DFT results

B3PW91 predicts that MgV2O5 (Cmcm) (+3.38% shear strain between [001] and [100]) has a largest single-site spin moment (m_max) of 1.019 μ_B.
BEEF-vdW gives BaSrMnZn2As2O2 (I4mm) ((001) in-plane biaxial strain of +1%) a largest single-site spin moment (m_max) of 4.260 μ_B.
r2SCAN+D3(BJ)-ATM gives KRuO3 (P2_1/c) ((001) in-plane biaxial strain of +1%, no out-of-plane cell relaxation) a largest single-site spin moment (m_max) of 0.482 μ_B.
DFT (PBEsol) gives WCoPt2 (I4/mmm) (↑↓↑↓ spin stacking of (110) planes) a largest single-site spin moment (m_max) of 0.625 μ_B and a total energy with respect to the ferromagnetically initialised solution of 0.84 meV per Co atom.
mBJ predicts that CdMnSe2 (Cm) (-1.6% biaxial strain in the (001) plane) has a largest single-site spin moment (m_max) of 4.226 μ_B.
WC+U predicts that Sr2CuCrO3S (Pmmn) (up-up-down-down spin configuration) has a largest single-site spin moment (m_max) of 2.500 μ_B and a ΔE relative to the FM-initialised state of -5.807 meV per Cr atom.
PBE+U predicts that NaLaNi6O8 (R-3) has a largest single-site spin moment (m_max) of 1.750 μ_B.
HSE06 hybrid DFT gives V4HgO10 (Amm2) (on the lattice of V4ZnO10) a largest single-site spin moment (m_max) of 0.759 μ_B.